Calculated properties

Q: What does PBEsol give for the (11-20) surface of SrPdAs (P63/mmc) (8.5 Å film)?
A: The density of states within about 0.2 eV of the Fermi level is 0.871 states/eV per atom.

Q: What does r²SCAN+rVV10 give for an aluminum-for-tellurium substitution (3-fold site) in β-arsenic telluride (R-3m, rhombohedral) (substituted fraction x = 1/21)?
A: The mean distance from the doped site to its 3 nearest neighbours is 2.676 Å and the change in volume per atom is -1.650 %.

Q: What does r²SCAN give for the (1 1 0) face of CrTiZrN3 (I4mm, tetragonal) (8.7 Å slab)?
A: The net magnetic moment is 0.46 μB/atom.

Q: What does r²SCAN give for a neutral carbon vacancy (site 1 of 2) in TaNb2CN2 (P3m1, trigonal) (supercell of 48 atoms)?
A: The density of states within about 0.4 eV of the Fermi level is 0.312 states/eV per atom.

Q: What does PBEsol give for a neutral H interstitial in U2PdS4 (Fdd2) (28-atom cell)?
A: The largest shift of a host atom is 0.132 Å.

Q: What does HSE06 give for a neutral cobalt vacancy in RhCoP (P4/nmm, tetragonal) (supercell of 24 atoms)?
A: The density of states within about 0.4 eV of the Fermi level is 0.497 states/eV per atom.

Q: What does HSE06 give for an iron-for-aluminum substitution (next to 8 Al and 4 Ti) in Ti2AgAl5 (P4/mmm, tetragonal) (substituted fraction x = 1/20)?
A: The density of states within about 0.4 eV of the Fermi level is 0.315 states/eV per atom, the spin polarisation near the Fermi level is 2.19 %, the net spin moment of the cell is 2.451 μB and the largest spin moment on one atom is 2.958 μB.

Q: What does r²SCAN+D3(BJ)-ATM give for the (10-10) face of ScV2B6 (P6/mmm, hexagonal) (4.5 Å slab)?
A: The work function is 5.32 eV.

Q: What does r²SCAN give for the (1 0 0) face of Pb2Sn2SeTe3 (C2/m, monoclinic) (21.8 Å slab)?
A: The surface energy is 0.35 J/m2.

Task: estimate the PBEsol result for the (10-10) face of SrCa2MgAu4 (R-3m, rhombohedral) (7.2 Å slab).
Answer: surface energy 0.77 J/m2

Q: What does AM05 give for LaRuCo2 (R3m, rhombohedral)?
A: The density of states within about 0.2 eV of the Fermi level is 1.041 states/eV per atom, the mean Fermi velocity is 2.356 10⁵ m/s, the spin polarisation near the Fermi level is -31.30 % and the largest spin moment on one atom is 1.143 μB.

Q: What does HSE06 give for a titanium-for-zirconium substitution (site 1 of 2) in ZrPdAs (P63/mmc, hexagonal) (substituted fraction x = 1/16)?
A: The calculated gap between filled and empty levels is 0.000 eV and the largest spin moment on one atom is 0.943 μB.